{"formula": "clean GaN(0001)-(2×2) surface with Ga adatoms", "case": "neutral Si atom on Ga's site, 1.05 nm² cell", "xc": "HSE06-D3(BJ)//r2SCAN+rVV10", "remark": "r2SCAN+rVV10 missed its lab check; the polar slab has an unscreened field", "segregation energy from the fifth atomic layer to an adatom's place (negative if favourable) [eV]": 0.41, "segregation energy from the fifth atomic layer to the top atomic layer (a site that bears an adatom) (negative if favourable) [eV]": -0.09, "segregation energy from the fifth atomic layer to the top atomic layer (a threefold site) (negative if favourable) [eV]": 0.06, "segregation energy from the fifth atomic layer to the third atomic layer (negative if favourable) [eV]": -0.62}